Compound	Symmetry	Case	experiment	Functional	Remark	Surface energy [J/m2]
tetragonal ScCu3(100)	I4/mmm	3.9 Å slab	-	LDA	doubtful: it includes the strain energy of another functional's geometry	1.6
tetragonal WGeSi(100)	I4mm	6.5 Å slab	-	GGA-PBE	doubtful: it includes the strain energy of another functional's geometry	2.3
rhombohedral K4BePAs(11-20)	R3m	14.2 Å slab	-	LDA	doubtful: it includes the strain energy of another functional's geometry	0.4
β-Si3N4(0001)	P6_3/m	5.9 Å slab	Si3N4 (phase not stated): mean surface energy 1.8 J/m² (clean powder surface)	PET-OMAD-S (machine-learned potential)	-	2.7
tetragonal Ag2HgSiTe4(100)	I-42m	9.4 Å slab	-	rev-vdW-DF2	doubtful: it includes the strain energy of another functional's geometry	0.5
cubic K2SiF6(110)	Fm-3m	11.5 Å slab	-	PBE+D3(BJ)	doubtful: it includes the strain energy of another functional's geometry	0.3
orthorhombic InGa2PAs2(100)	Imm2	8.1 Å slab	-	r²SCAN	-	0.7
orthorhombic CsCNS(100)	Pnma	11.9 Å slab	-	r²SCAN	-	0.1